Simulation summary

## Cs$_2$AgCuO$_4$ (Amm2), neutral point defect V$_{Cu}$, 32-atom supercell
r2SCAN0 results
theoretical E$_{LUMO}$ − E$_{HOMO}$: 1.944 eV
net magnetic moment of the simulation cell (spin only): 3 μB
maximum local spin moment: 0.872 μB

## ordered In$_{1.5}$Ga$_{1.5}$BAs$_4$ (Pm), point defect Si$_{In}$ (site 1 of 3), substituted fraction x = 1/6
DFT (r2SCAN) results
theoretical E$_{LUMO}$ − E$_{HOMO}$: 0.000 eV

## In$_2$Al$_5$P$_3$Sb$_4$ (R3m), point defect S$_{P}$ (next to 1 Al and 3 In), doped with 16.7% sulfur
SG4 results
theoretical E$_{LUMO}$ − E$_{HOMO}$: 0.000 eV

## TeSe2 (C2), neutral Li interstitial, 24-atom cell
HSE06+D3(BJ) results
theoretical E$_{LUMO}$ − E$_{HOMO}$: 0.000 eV

## Ca$_3$Ga$_2$O$_6$ (I4/mmm), point defect N$_{O}$ (2-fold site), doped with 4.17% nitrogen
DFT (PBEsol) results
theoretical E$_{LUMO}$ − E$_{HOMO}$: 0.218 eV

## Si$_6$CGe$_5$ (C222), neutral point defect Ge$_{i}$, 24-atom supercell
SCAN results
theoretical E$_{LUMO}$ − E$_{HOMO}$: 0.000 eV

## Ga$_5$AlAs$_2$Sb$_4$ (Pmm2), neutral point defect V$_{Ga}$ (site 3 of 5), 24-atom supercell
rev-vdW-DF2+U results
theoretical E$_{LUMO}$ − E$_{HOMO}$: 0.000 eV

## RaB$_2$PbO$_6$ (R-3), neutral point defect F$_{i}$, 30-atom supercell
hybrid DFT (HSE06) results
theoretical E$_{LUMO}$ − E$_{HOMO}$: 0.382 eV
net magnetic moment of the simulation cell (spin only): 1 μB
maximum local spin moment: 0.218 μB

## In$_6$GaAs$_5$Sb$_2$ (Cm)
hybrid DFT (HSE06) results
theoretical E$_{LUMO}$ − E$_{HOMO}$: 0.093 eV

## scheelite-type LuVO4 (I41/a), Ti substituting for Lu, 1 in 4
hybrid DFT (HSE06) results
theoretical E$_{LUMO}$ − E$_{HOMO}$: 1.857 eV
net magnetic moment of the simulation cell (spin only): 1 μB
maximum local spin moment: 0.777 μB

## MgCu$_2$SnSe$_4$ (Pmn2$_1$)
hybrid DFT (HSE06) results
theoretical E$_{LUMO}$ − E$_{HOMO}$: 1.124 eV

## Sc$_7$CoBr$_{12}$ (R-3), point defect Hf$_{Sc}$ (next to 5 Br and 1 Co), doped with 7.14% hafnium
DFT (LDA) results
theoretical E$_{LUMO}$ − E$_{HOMO}$: 0.000 eV

## CdSe (Fm-3m), As substituting for Se, 1 in 27
DFT (LDA) results
theoretical E$_{LUMO}$ − E$_{HOMO}$: 0.000 eV

## Ga7P4Sb3 (Cm), As substituting for Sb (site 1 of 3), 1 in 9
OFR2 results
theoretical E$_{LUMO}$ − E$_{HOMO}$: 0.000 eV

## SnGe5Si2 (Pm)
DFT (r2SCAN) results
theoretical E$_{LUMO}$ − E$_{HOMO}$: 0.000 eV

## In$_2$Ga$_5$Sb$_7$ (P1), point defect S$_{Sb}$ (site 5 of 7), substituted fraction x = 1/14
optB86b-vdW results
theoretical E$_{LUMO}$ − E$_{HOMO}$: 0.000 eV

## KTl (P6$_3$/mmc), point defect Pb$_{Tl}$ (site 1 of 2), substituted fraction x = 1/16
hybrid DFT (HSE06) results
remark: doubtful
theoretical E$_{LUMO}$ − E$_{HOMO}$: 0.154 eV
net magnetic moment of the simulation cell (spin only): 1 μB

## ordered GeSb$_2$Se$_{0.5}$Te$_{3.5}$ (Pm)
r2SCAN+rVV10 results
theoretical E$_{LUMO}$ − E$_{HOMO}$: 0.123 eV

## KTaN$_2$ (I-42d), point defect C$_{N}$, substituted fraction x = 1/16
DSH results
theoretical E$_{LUMO}$ − E$_{HOMO}$: 1.786 eV
net magnetic moment of the simulation cell (spin only): 1 μB
maximum local spin moment: 0.452 μB

## PoO$_2$ (Fm-3m), point defect Sb$_{Po}$, substituted fraction x = 1/16
hybrid DFT (HSE06) results
theoretical E$_{LUMO}$ − E$_{HOMO}$: 1.036 eV
net magnetic moment of the simulation cell (spin only): 1 μB
maximum local spin moment: 0.251 μB

## TiSe5 (Cmcm), Te substituting for Se (3-fold site), 10% Te
HSE06+D3(BJ) results
remark: doubtful: the k-points may have missed a band edge, or a crossing of bands
theoretical E$_{LUMO}$ − E$_{HOMO}$: 0.072 eV

## TlNbOF4 (C2), Ge substituting for Nb, 1 in 4
DD-RSH-CAM results
theoretical E$_{LUMO}$ − E$_{HOMO}$: 5.651 eV
net magnetic moment of the simulation cell (spin only): 1 μB
maximum local spin moment: 0.881 μB

## CrPO$_5$ (Cc), neutral point defect V$_{P}$, 28-atom supercell
DFT (r2SCAN) results
theoretical E$_{LUMO}$ − E$_{HOMO}$: 0.398 eV

## In$_4$N$_2$PAs (Pmm2), point defect S$_{P}$, substituted fraction x = 1/4
hybrid DFT (HSE06) results
theoretical E$_{LUMO}$ − E$_{HOMO}$: 0.000 eV

## LiFeO$_3$ (P1), neutral point defect V$_{O}$ (site 6 of 6), 30-atom supercell
HISS results
remark: not the ground state
theoretical E$_{LUMO}$ − E$_{HOMO}$: 2.209 eV
net magnetic moment of the simulation cell (spin only): 18 μB
maximum local spin moment: 3.265 μB

## ordered In$_{0.875}$Ga$_{0.125}$P$_{0.875}$Sb$_{0.125}$ (Cm), neutral point defect V$_{In}$ (site 5 of 7), 32-atom supercell
AM05 results
remark: doubtful: the moment doesn't fit the electron count, so bands are partly filled on this k-mesh
theoretical E$_{LUMO}$ − E$_{HOMO}$: 0.000 eV

## In5GaSe3S3 (P3m1), Pb substituting for Ga, 1 in 4
SOGGA results
remark: doubtful: the moment doesn't fit the electron count, so bands are partly filled on this k-mesh
theoretical E$_{LUMO}$ − E$_{HOMO}$: 0.000 eV

## CsCdVCl$_6$ (P312), neutral point defect Xe$_{i}$, 27-atom supercell
hybrid DFT (HSE06) results
theoretical E$_{LUMO}$ − E$_{HOMO}$: 2.969 eV
net magnetic moment of the simulation cell (spin only): 6 μB
maximum local spin moment: 1.831 μB

## ordered In$_{0.75}$Ga$_{0.25}$As (P3m1), point defect Si$_{Ga}$, substituted fraction x = 1/4
hybrid DFT (HSE06) results
theoretical E$_{LUMO}$ − E$_{HOMO}$: 0.000 eV

## Ga$_3$B$_3$NAs$_5$ (P2)
WC results
theoretical E$_{LUMO}$ − E$_{HOMO}$: 0.000 eV

## ordered AgInSe$_{0.5}$Te$_{1.5}$ (C2)
DFT (LDA) results
theoretical E$_{LUMO}$ − E$_{HOMO}$: 0.075 eV

## Bi2Se3 (R-3c), Ti substituting for Bi, 1 in 12
hybrid DFT (HSE06) results
theoretical E$_{LUMO}$ − E$_{HOMO}$: 1.148 eV
net magnetic moment of the simulation cell (spin only): 1 μB
maximum local spin moment: 0.892 μB